Within DFT-HSE06, Sn on Hf's site next to Sn on Hf's site in monoclinic HfO2 in P21/c (charge +1, spin 1/2, about C1 symmetry, nucleus: Sn with 6 O at 2.03 to 2.20 Å, part of the defect, 3.88 Å from the atom with the most spin) (remark: the isotropic part lacks core polarization) is found to have an isotropic ¹¹⁹Sn hyperfine coupling constant A$_{iso}$ of 16.6 MHz and a ¹¹⁹Sn dipolar hyperfine coupling T (A∥ = a$_{iso}$ + 2T) of 0.44 MHz.
Within PBEsol on HSE06 geometries, Fe on Ga's site next to Sn on Ga's site in wurtzite GaN in P63mc (charge +1, spin 5/2, about Cs symmetry, nucleus: Sn with 4 N at 2.03 to 2.04 Å, part of the defect, 3.24 Å from the atom with the most spin) (remark: the isotropic part lacks core polarization) is found to have an isotropic ¹¹⁹Sn hyperfine coupling constant A$_{iso}$ of -35.6 MHz and a ¹¹⁹Sn dipolar hyperfine coupling T (A∥ = a$_{iso}$ + 2T) of -2.72 MHz.
Within PBEsol on HSE06 geometries, Mn on Sn's site in rutile SnO2 in P42/mnm (charge -1, spin 2, about C2h symmetry, nucleus: Sn with 6 O at 2.04 to 2.08 Å, 3.69 Å from the atom with the most spin, mean of 4 alike) (remark: the isotropic part lacks core polarization) is found to have an isotropic ¹¹⁹Sn hyperfine coupling constant A$_{iso}$ of -102 MHz and a ¹¹⁹Sn dipolar hyperfine coupling T (A∥ = a$_{iso}$ + 2T) of -1.07 MHz.
Within DFT-HSE06, the complex formed by substitutional tin and substitutional oxygen in C in Fd-3m (charge -1, spin 1/2, about C1 symmetry, nucleus: Sn with 1 O at 1.84 Å and 7 C at 1.92 to 2.56 Å, part of the defect, 2.52 Å from the atom with the most spin) (remark: the isotropic part lacks core polarization) is found to have an isotropic ¹¹⁹Sn hyperfine coupling constant A$_{iso}$ of 190 MHz and a ¹¹⁹Sn dipolar hyperfine coupling T (A∥ = a$_{iso}$ + 2T) of -6.54 MHz.
Within r2SCAN on HSE06 geometries, the complex formed by substitutional tin on the gallium site and substitutional magnesium on the gallium site in beta-Ga$_{2}$O$_{3}$ (charge +1, spin 1/2, on the Ga site with 6 O at a mean 2.00 Å and the Ga site with 6 O at a mean 2.00 Å, about C1 symmetry, nucleus: Sn with 6 O at 1.99 to 2.11 Å, part of the defect, 4.82 Å from the atom with the most spin) (remark: the isotropic part lacks core polarization) is found to have an isotropic ¹¹⁹Sn hyperfine coupling constant A$_{iso}$ of 4.15 MHz and a ¹¹⁹Sn dipolar hyperfine coupling T (A∥ = a$_{iso}$ + 2T) of -0.18 MHz.